Calculated properties

At the HSE06 level, a phosphorus interstitial (Pᵢ) in zinc-blende ZnS (remark: a lower state may be missing; the host's gap may be too narrow; this method missed its lab check) shows a (+1/+3) level relative to the valence band maximum of 0.56 eV, a (+1/+3) level's depth below the conduction band minimum of 2.81 eV, a (0/+1) level relative to the valence band maximum of 1.55 eV, a (0/+1) level's depth below the conduction band minimum of 1.83 eV, a (-1/0) level relative to the valence band maximum of 2.08 eV and a (-1/0) level's depth below the conduction band minimum of 1.30 eV. According to DD-RSH-CAM, a vanadium-for-antimony substitution in stibnite Sb₂S₃ in #62 (on the 4c site with 5 S neighbours at a mean 2.70 Å) (remark: less sure for a partly filled d or f shell; a charge may not be stable; this method missed its lab check) has a (-3/-1) level relative to the valence band maximum of 1.59 eV and a (-3/-1) level's depth below the conduction band minimum of 0.23 eV. According to HISS, an iron-for-titanium substitution (Fe_Ti) in anatase (TiO₂) (net spin 3 μB at charge +1 and 4 μB at charge 0) (remark: the same atoms are lower as another defect; the host itself traps this carrier about as well; this method missed its lab check) has a (0/+1) level relative to the valence band maximum of 1.02 eV and a (0/+1) level's depth below the conduction band minimum of 3.44 eV. At the HSE06 level, an aluminum-for-carbon substitution (Al_C) in 4H-SiC (on the quasi-cubic site of C, net spin 1 μB at charge +4 and 2 μB at charge +3) (remark: it has rearranged away from the named sites; the spin is unsure) shows a (+3/+4) level relative to the valence band maximum of 0.37 eV and a (+3/+4) level's depth below the conduction band minimum of 2.77 eV. According to DD-RSH-CAM, a rhodium-for-germanium substitution (Rh_Ge) in α-quartz GeO₂ in #152 (remark: less sure for a partly filled d or f shell; a charge may not be stable; the host's gap may be too wide) has a (-3/-2) level relative to the valence band maximum of 8.08 eV and a (-3/-2) level's depth below the conduction band minimum of 0.30 eV. According to G0W0 from r2SCAN + r2SCAN relaxation energies, a bismuth-for-sulfur substitution (Bi_S) in zinc-blende CdS in #216 (remark: spin-orbit coupling matters here, and is left out; not converged with the cell's size; not checked against measurements) has a (-1/0) level relative to the valence band maximum of 1.77 eV. According to r²SCAN, an osmium-for-gallium substitution (Os_Ga) in Ga1 P1 (net spin 2 μB at charge -1 and 3 μB at charge -2) (remark: the spin is unsure; this method missed its lab check) has a (-2/-1) level relative to the valence band maximum of 1.69 eV and a (-2/-1) level's depth below the conduction band minimum of 0.16 eV. At the r²SCAN level, an arsenic–nitrogen defect pair (As_N–Nᵢ) in Ga1 N1 (net spin 0 μB at charge +3 and 1 μB at charge +2) (remark: it has rearranged away from the named sites; one charge is never the lowest (negative U); this method missed its lab check) shows a (+2/+3) level relative to the valence band maximum of 0.87 eV and a (+2/+3) level's depth below the conduction band minimum of 1.49 eV. According to HSE06, a carbon–vacancy defect pair (C_Si–Vac_N) in beta-Si₃N₄ (on the N site with 3 Si neighbours at a mean 1.73 Å, net spin 1 μB at charge 0 and 0 μB at charge -1, in a metastable form at charge -1) has a (-1/0) level relative to the valence band maximum of 4.02 eV and a (-1/0) level's depth below the conduction band minimum of 1.74 eV. At the r2SCAN with HSE06 band edges level, Re on Ca's site in CaF2 in Fm-3m (remark: spin-orbit coupling matters here, and is left out; less sure for a partly filled d or f shell; an unsure finite-size correction; the host's gap may be too narrow) shows a (+2/+3) level relative to the valence band maximum of 2.89 eV, a (+2/+3) level's depth below the conduction band minimum of 6.56 eV, a (-3/-2) level relative to the valence band maximum of 8.90 eV, a (-3/-2) level's depth below the conduction band minimum of 0.55 eV, a (-4/-3) level relative to the valence band maximum of 9.14 eV and a (-4/-3) level's depth below the conduction band minimum of 0.30 eV. According to HSE06, a phosphorus–tin defect pair (P_In–Sn_In) in In1 P1 (in its lowest form at each charge) (remark: the pair may not be bound) has a (+1/+2) level relative to the valence band maximum of 0.66 eV, a pressure coefficient of the (+2/+1) charge transition level with respect to the valence band edge of -16 meV/GPa and a d(EC − ET)/dp, +2/+1 level of 105 meV/GPa. According to DD-r2SCAN, a scandium–yttrium defect pair (Sc_Hf–Y_Hf) in Hf1 O4 Zr1 in #7 (an ordered alloy, in its lowest form at each charge) (remark: the pair may not be bound; its two charges lie on unlike sites or axes; not checked against measurements) has a (-2/0) level relative to the valence band maximum of 1.24 eV, a pressure coefficient of the (0/-2) charge transition level with respect to the valence band edge of -11 meV/GPa and a d(EC − ET)/dp, 0/-2 level of 25 meV/GPa.